Calculated properties

Hf20Si12B (P2/m) by r2SCAN -> shear elastic modulus 97 GPa, Young's modulus E 240 GPa
La3Ge2Si2 (C2/m) by r2SCAN -> shear elastic modulus 43.8 GPa, Young's modulus E 109 GPa
Al3Ca2Cu7 (P2/m) by r2SCAN -> shear elastic modulus 47 GPa, Young's modulus E 122 GPa
Ba2O9P2Te (P-1) by r2SCAN+rVV10 -> shear elastic modulus 27 GPa, Young's modulus E 71 GPa
Lu2Co2Cl (P63/mmc) by PBEsol -> shear elastic modulus 18 GPa, Young's modulus E 49 GPa
chalcopyrite CuGaTe2, NSP calculation by r2SCAN+rVV10 -> shear elastic modulus 28.3 GPa, Young's modulus E 72.9 GPa [measured: CuGaTe2 (chalcopyrite, I-42d): Young's modulus 60.4 GPa (ultrasound)]
Mg2Mn3O7 (P-1) by r2SCAN -> shear elastic modulus 60 GPa, Young's modulus E 158 GPa
NbO4Ru (I41md) by r2SCAN -> shear elastic modulus 100 GPa, Young's modulus E 265 GPa